DFT results

BaSnO2 (Pmmn) by DFT-HSE06 -> mean atomic volume 24.7 Å^3/atom
BaLa2Zn3(110) surface (P4/mmm), 10.7 Å slab by DFT-PBEsol -> workfunction 2.76 eV
SrCdAsI (R-3m) by rVV10 -> incompressibility 26 GPa
GaAl4B3N8 (Cm), neutral Ga-on-Al antisite (site 4 of 4), 32-atom supercell by ωB97X -> computed width of the largest electronic gap close to E_F 11.01 eV, computed energy gap between occupied and unoccupied states 11.01 eV
Ca2Cu4AlGe3 (C222), Au-for-Cu substitution (site 3 of 3), 1 out of 12 by DFT-r2SCAN -> N(E) within ~0.4 eV of E_F 0.366 states/eV per atom
Ge3Si(110) surface (I-42d), 7.9-Å-thick slab passivated with hydrogen by DFT-r2SCAN -> surface formation energy with respect to the bulk and H2 molecules 0.291 J m-2
Hf2Ga2Al (P4/mbm), neutral Ga vacancy, 40-atom cell by DFT-r2SCAN -> N(E) within ~0.4 eV of E_F 0.432 states/eV per atom
Cd2HgTe3(010) surface (Cmc2_1), 11.9 Å slab by r2SCAN+rVV10 -> conduction band minimum below the vacuum level 4.07 eV
Hf8B5C3 (I4/mmm) by DFT-r2SCAN -> ΔH_f -0.72 eV per atom
RhCoCu2Al6 (P3m1), neutral Rh-on-Al antisite (next to 6 Al, 3 Co, 1 Cu and 1 Rh), 30-atom supercell by OFR2 -> N(E) within ~0.4 eV of E_F 0.449 states/eV per atom
YIr3 (C2/m), neutral Ir vacancy (site 1 of 3), 36-atom cell by DFT-HSE06 -> N(E) within ~0.4 eV of E_F 0.577 states/eV per atom
Li2HfCl6 (lithium hexachlorohafnate) (R-3), freestanding sheet, 2-layer-thick film by r2SCAN+D3(BJ) -> cleavage energy 0.20 J m-2
In5Ga3Se8 (Pm), neutral Ga monovacancy (site 1 of 3), 32-atom supercell by HSE06+D3(BJ) -> computed energy gap between occupied and unoccupied states 0.000 eV
RhPd3As8 (R-3) by DFT-r2SCAN -> N(E) within ~0.4 eV of E_F 0.319 states/eV per atom
CuSn2 (Fm-3m), Pb-for-Sn substitution, 1 out of 16 by DFT-r2SCAN (remark: doubtful: it includes the strain energy of another functional's geometry) -> energy of substitution 0.12 eV
WNi2 (Immm) by WC -> N(E) within ~0.2 eV of E_F 0.604 states/eV per atom, average electron speed at the Fermi level 4.137 10⁵ m/s